We ran one-shot HSE06 on r2SCAN+rVV10 orbitals and geometries on a free-standing α-Al₂O₃(0001) thin film (corundum, R3̄c, 8 cation layers) (planes indexed using lattice constants 4.8, 4.8, 13.0 Å, after adsorption of 1 H₂O on each face of the 20 Å² cell) (remark: not checked against measurements; sensitive to the arrangement of H) and found that its ionisation energy minus that of the adsorbate-free film (taken from the bulk valence band edge, mean of both sides) is 1.04 eV. We ran one-shot HSE06 on r2SCAN+rVV10 orbitals and geometries on a β-Ga₂O₃ film (C2/m phase, (2̄01) orientation, free-standing, 6 cation layers) (indexed with a = 12.2 Å, b = 3.0 Å, c = 5.8 Å, (2×1) slab, each surface with 2 adsorbed HF per 45 Å²) (remark: not checked against measurements; sensitive to the arrangement of H) and found that its ionisation energy minus that of the adsorbate-free film (taken from the bulk valence band edge, mean of both sides) is -1.24 eV. We ran one-shot HSE06 on r2SCAN+rVV10 orbitals and geometries on a freestanding HfO₂ membrane with (100) faces and 6 cation layers, derived from the polar oIII polymorph (Pca2_1) (bulk P along [001], NH₃ surface density of 2 per 25 Å² on each of the two faces) (remark: not checked against measurements; it may have no barrier to the lower form; sensitive to the arrangement of H; only metastable) and found that its ionisation energy minus that of the adsorbate-free film (taken from the bulk valence band edge, mean of both sides) is -3.32 eV. When an unsupported 6-cation-layer slab model of the rutile (P42/mnm) SnO₂ (101) surface (27 Å² surface cell, 1 HCl added to each of the top and bottom faces) is calculated with one-shot HSE06 on r2SCAN+rVV10 orbitals and geometries (remark: not checked against measurements; sensitive to the arrangement of H), the ionisation energy minus that of the adsorbate-free film (taken from the bulk valence band edge, mean of both sides) is 0.48 eV. We ran one-shot HSE06 on r2SCAN+rVV10 orbitals and geometries on a freestanding ZrO₂ membrane with (100) faces and 6 cation layers, derived from the polar oIII polymorph (Pca2_1) (bulk P along [001], NH-substituted surfaces (1 O replaced per 26 Å² on each)) (remark: not checked against measurements; sensitive to the arrangement of H) and found that its ionisation energy minus that of the adsorbate-free film (taken from the bulk valence band edge, mean of both sides) is -1.02 eV. We ran one-shot HSE06 on r2SCAN+rVV10 orbitals and geometries on a free-standing (-111) film of 5 cation layers cut from monoclinic (P21/c) Hf0.5Zr0.5O2 (Hf and Zr in alternate planes, with 3 NH3 taken up on each face per 44 Å² cell) (remark: not checked against measurements; sensitive to the arrangement of H) and found that its ionisation energy minus that of the adsorbate-free film (taken from the bulk valence band edge, mean of both sides) is -2.66 eV. We ran one-shot HSE06 on r2SCAN+rVV10 orbitals and geometries on a free-standing (110)-cut slab of CaF₂-type CeO₂ (Fm-3m) containing 8 cation planes (42 Å² surface cell, 1 NH₃ added to each of the top and bottom faces) (remark: not checked against measurements; sensitive to the arrangement of H) and found that its ionisation energy minus that of the adsorbate-free film (taken from the bulk valence band edge, mean of both sides) is -0.62 eV. When an unsupported 6-cation-layer slab model of the rutile (P42/mnm) TiO₂ (100) surface (2×2 supercell, 3 NH₃ adsorbed on each surface per 54 Å² cell) is calculated with one-shot HSE06 on r2SCAN+rVV10 orbitals and geometries (remark: not checked against measurements; sensitive to the arrangement of H), the ionisation energy minus that of the adsorbate-free film (taken from the bulk valence band edge, mean of both sides) is -2.85 eV. When the 6-cation-layer free-standing (101̄0) slab of hexagonal wurtzite GaN (P63mc) (2×1 supercell, 3 HF adsorbed on each surface per 33 Å² cell) is calculated with one-shot HSE06 on r2SCAN+rVV10 orbitals and geometries (remark: not checked against measurements; some molecules are loosely bound and turn easily; sensitive to the arrangement of H), the ionisation energy minus that of the adsorbate-free film (taken from the bulk valence band edge, mean of both sides) is 2.11 eV. We ran one-shot HSE06 on r2SCAN+rVV10 orbitals and geometries on a free-standing (110) film of 10 cation layers cut from rock salt (Fm-3m) MgO (2×2 cell, with 2 HF taken up on each face per 50 Å² cell) (remark: not checked against measurements; sensitive to the arrangement of H) and found that its ionisation energy minus that of the adsorbate-free film (taken from the bulk valence band edge, mean of both sides) is 1.29 eV.